Calculated properties

Q: What does r2SCAN+rVV10 give for orthorhombic Ge4MnNi3Y2 (space group C222) (remark: not the ground state)?
A: The electronic DOS in a window of about ±0.4 eV centered on the Fermi energy is 0.454 states/eV per atom, the spin polarization near the Fermi level is -1.21 % and the largest on-site spin moment is 3.704 μB.

Task: estimate the DFT (r2SCAN) result for a neutral Pd interstitial in LaYPd4Al2 (space group P-6m2) (32-atom cell).
Answer: electronic DOS in a window of about ±0.4 eV centered on the Fermi energy 0.515 states/eV per atom

Q: What does HSE06+D3(BJ) give for a neutral V_Se center (next to 6 Sc) in monoclinic SbScSeTe2 (space group C2/m) (30-atom cell)?
A: The electronic DOS in a window of about ±0.4 eV centered on the Fermi energy is 0.160 states/eV per atom.

Task: estimate the hybrid DFT (HSE06) result for La3Ir8In (space group R3m).
Answer: electronic DOS in a window of about ±0.4 eV centered on the Fermi energy 0.741 states/eV per atom

Q: What does r2SCAN+SOC give for a Cd_Nb center (site 1 of 3) in tetragonal BaNb7O9 (space group P4/mmm) (1 in 14) (remark: doubtful)?
A: The electronic DOS in a window of about ±0.4 eV centered on the Fermi energy is 0.227 states/eV per atom.

Task: estimate the HISS result for monoclinic AlMo2W3 (space group Cm).
Answer: electronic DOS in a window of about ±0.4 eV centered on the Fermi energy 0.368 states/eV per atom and energy relative to the composition-weighted average of Mo5Al and W5Al in their C2/m forms -22.22 meV atom⁻¹

Task: estimate the DFT (r2SCAN) result for a Li_Rh center in L12 Rh3Ta (1 in 24).
Answer: electronic DOS in a window of about ±0.4 eV centered on the Fermi energy 0.587 states/eV per atom

Task: estimate the DFT (PBEsol) result for a Sb_Ge center in cubic GeSe8V4 (space group F-43m) (1 in 4).
Answer: electronic DOS in a window of about ±0.4 eV centered on the Fermi energy 0.539 states/eV per atom, spin polarization near the Fermi level -9.92 %, total spin magnetic moment of the cell 16.67 μB and largest on-site spin moment 0.990 μB

Task: estimate the DFT (PBEsol) result for a neutral V_Nb center (site 2 of 4) in orthorhombic N5Nb7Ta (space group Amm2) (26-atom cell).
Answer: electronic DOS in a window of about ±0.4 eV centered on the Fermi energy 0.495 states/eV per atom

Task: estimate the DFT (r2SCAN) result for a Zr_Hf center (next to 2 Au, 6 Hf and 5 Zn) in orthorhombic AuHf4Zn3 (space group Pmm2) (1 in 16).
Answer: electronic DOS in a window of about ±0.4 eV centered on the Fermi energy 0.790 states/eV per atom

Task: estimate the DFT (r2SCAN) result for a neutral Y_In center in trigonal Au2In3PtY3 (space group P31m) (27-atom cell).
Answer: electronic DOS in a window of about ±0.4 eV centered on the Fermi energy 0.489 states/eV per atom

Task: estimate the DFT (PBEsol) result for In substituting for Zn (4-fold site) in Sr3Pt4Zn4 (space group C2/m) (1 in 12).
Answer: electronic DOS in a window of about ±0.4 eV centered on the Fermi energy 0.375 states/eV per atom